Computed values

| Compound | expt. | Theory | Remark | Result |
|---|---|---|---|---|
| Cmcm Ta3N5(001) on F-43m GaSb(110) | - | r²SCAN+rVV10 | - | work of separation 0.615 J/m²; shortest distance across 2.01 Å; interface dipole -0.486 eV |
| CaMg2Sb2(10-11) [P-3m1] on Te(10-10) [P3121] | - | r²SCAN+rVV10 | - | work of separation 0.444 J/m²; shortest distance across 2.86 Å; interface dipole -0.514 eV |
| OsAs2(101) [Pnnm] on TiO2(110) [P42/mnm] | - | r²SCAN+rVV10 | - | work of separation 0.969 J/m²; shortest distance across 1.88 Å; interface dipole 0.0180 eV |
| CaSnO3(10-14) [R-3] on BaTiO3(110) [P4mm] | - | r²SCAN+rVV10 | - | work of separation 1.71 J/m²; shortest distance across 2.04 Å; interface dipole 0.410 eV |
| NbIr3(100) [Pm-3m] on ZrGe2(010) [Cmcm] | - | r²SCAN+rVV10 | - | work of separation 5.41 J/m²; shortest distance across 2.50 Å; contact potential 0.711 eV |
| Mg(0001) [P63/mmc] on FeNi3(111) [Pm-3m] | - | r²SCAN+rVV10 | - | work of separation 2.74 J/m²; shortest distance across 2.47 Å; contact potential -1.25 eV |
| R3m InSe(0001) on Ia-3 Ho2O3(110) | - | r²SCAN+rVV10 | - | work of separation 0.406 J/m²; shortest distance across 2.94 Å; interface dipole 0.261 eV |
| Ag(100) [Fm-3m] on W2B(211) [I4/mcm] | - | r²SCAN+rVV10 | - | work of separation 2.65 J/m²; shortest distance across 2.22 Å; contact potential -0.590 eV |
| Ca3SnO(110) [Pm-3m] on AlF3(10-14) [R-3c] | - | r²SCAN+rVV10 | - | work of separation 1.01 J/m²; shortest distance across 2.29 Å; interface dipole -3.01 eV |
| Pt(001) on Al2O3(01−12) (corundum structure) | Pt on Al2O3 (α): work of adhesion = 2.16 J/m² ((0001) face, liquid metal, sessile drop) | r²SCAN+rVV10 | this method failed a lab check: a work of adhesion's change between two substrates | work of separation 1.47 J/m²; work of adhesion (at most twice the metal's surface energy) 1.47 J/m²; contact angle 114 degrees |
| Ni3Sn4(100) [C2/m] on PtSe2(0001) [P-3m1] | - | r²SCAN+rVV10 | - | work of separation 1.24 J/m²; shortest distance across 2.21 Å; contact potential -0.746 eV |
| Fm-3m Co2FeGa(110) on Fd-3m Mg2GeO4(110) | - | r²SCAN+rVV10 | this method failed a lab check: work of separation | work of separation 1.79 J/m² |